Formula, Case, Functional, Remark, ¹⁷O quadrupole coupling constant (C_Q) [MHz], EFG tensor asymmetry
melt-quenched amorphous InGaZnO4 (quench rate 270 K/ps), "O atom (of a hydroxyl; neighbours Zn at 1.97 Å (which has 4 O), In at 2.29 Å (6 O), In at 2.50 Å (6 O); H at 0.987 Å; 0.99 Å from the defect) at interstitial H (charge -1; as a hydroxyl; nearest metals Zn at 2.2 Å, Zn at 2.3 Å, In at 2.5 Å, In at 2.6 Å and In at 2.7 Å)", LAK on r2SCAN geometries, "such values missed their lab check; a learned potential made the glass; metals trap two of the electrons, and in HSE06 such forms are almost never as stable as charge +1; includes a lasting rearrangement of the glass", -5.48, 0.54